First-principles data

AgTe5(110) surface (Cmcm) by r2SCAN+rVV10 -> WF 4.79 eV
D019 Ti3In(10-10) surface by r²SCAN -> WF 4.22 eV
CaPdBi(101) surface (Pnma) by r²SCAN -> WF 3.20 eV
YZrFe4(100) surface (F-43m) by r²SCAN -> WF 3.54 eV
Chevrel phase CeMo6S8(10-11) surface by r2SCAN+rVV10 -> WF 4.62 eV
Hf2GaSi(012) surface (P21/m) by r²SCAN -> WF 4.40 eV
TiPtSi (Pnma), (210) surface by r²SCAN -> WF 4.63 eV
Mn3Al5(114) surface (I4/mmm) by r²SCAN -> WF 4.46 eV
Y6Ga2N(111) surface (Fm-3m) by GGA-PBEsol -> WF 3.55 eV
Ti6AuGa5(001) surface (Immm) by r²SCAN -> WF 4.07 eV
Fe2Co3Ga(11-20) surface (P-3m1) by r²SCAN -> WF 4.77 eV
MnCo2Ga3(110) surface (P4/mmm) by r²SCAN -> WF 4.69 eV
inverse Heusler Fe2CoGa(110) surface by r²SCAN -> WF 4.66 eV
Y5Au2(001) surface (C2/c) by r²SCAN -> WF 3.26 eV
YTh2Si2 (P4/mbm), (210) surface by r²SCAN -> WF 3.61 eV
ScMn2B2(116) surface (I4/mmm) by r²SCAN -> WF 3.90 eV